Simulation summary

A sheet of Sn2PtS4Se2 (space group C2/m) (2 layers) was studied in PBE+D3(BJ), where its conduction band minimum below the vacuum level equals 5.02 eV. A two-dimensional structure of FeNi₃S₄ was studied in DFT-r2SCAN (remark: doubtful), where its WF equals 5.19 eV. The (001) surface of reidite (ZrSiO4) (space group I41/a) (5.3 Å film) was studied in PBE+rVV10L, where its conduction band minimum below the vacuum level equals 3.32 eV. Within DFT-r2SCAN, the P_N defect (site 4 of 4) in ordered W₀.₃₇₅Mo₀.₆₂₅N (space group No. 187) (12.5% P doping) is found to have a cell length a of 2.877 Å, a c lattice constant of 23.59 Å, an average distance from the impurity site to the 6 nearest atoms of 2.441 Å and a ΔV/V (per-atom volumes) of 4.773 %. A (112̄0)-oriented surface of PtNiAl₃ (space group No. 156) (8.3 Å thick layer) was studied in SevenNet-l3i5 (machine-learned potential), where its surface energy σ equals 1.39 J m⁻². Within DFT-PBE, the (10-10) surface of Al5InN6 (space group P31m) (14.4 Å film) is found to have a mean nearest-neighbour distance of 1.891 Å, a height difference between the highest and lowest nuclei in the film of 13.29 Å and a smallest interatomic separation of 1.789 Å. Within DFT-PBE, a (1 0 0)-oriented surface of SrIn₂Al₂ (space group No. 44) (9.4 Å thick layer) is found to have a surface energy σ of 0.57 J m⁻². Within PET-OMAD-S (machine-learned potential), Cu₄Al₃ (space group No. 12) is found to have a Hill shear modulus of 47.48 GPa, a Hill Young's modulus E_H of 125.8 GPa, a Poisson's ratio (Hill) of 0.324, a polycrystalline longitudinal elastic wave velocity v_l of 5.424 km/s, a S-wave velocity of the polycrystalline material of 2.766 km/s and a θ_D from elastic constants of 394.4 K. SnGe₂O₆ (space group No. 5) was studied in HSE06@PBE, where its computed widest band gap in the vicinity of the Fermi level equals 4.527 eV and its computed energy separation between the highest filled and lowest empty states equals 4.527 eV. PtMo₃Te₅Se₃ (space group No. 6) was studied in rVV10, where its average volume per atom equals 25.0 Å³ per atom. Within DFT-PBE, the neutral Oᵢ defect in Zr₃Cu₂Zn (space group No. 227) (24-atom supercell, referenced to the pure elements) (remark: doubtful: it includes the strain energy of another functional's geometry) is found to have an E_f of -6.16 eV. ordered MgTe₀.₅Se₀.₅ (space group No. 115) was studied in DFT-HSE06, where its computed bandgap energy equals 2.83 eV. Within r2SCAN+rVV10, VTaO₄ (space group No. 31) (remark: doubtful: it includes the strain energy of another functional's geometry) is found to have a heat of formation of -2.94 eV/atom. Within DFT-PBEsol, a (112̄0)-oriented surface of CdSnSeTe (space group No. 160) (4.3 Å thick layer) is found to have a conduction band minimum below the vacuum level of 3.67 eV. A two-dimensional structure of ordered GaTe₀.₂₅Se₀.₇₅ (space group No. 10) (2-layer-thick film) was studied in PBE+D3(BJ), where its conduction band minimum below the vacuum level equals 4.17 eV. BaSrAg₄As₄ (space group No. 141) was studied in PET-OMAD-S (machine-learned potential), where its average volume per atom equals 22.1 Å³ per atom.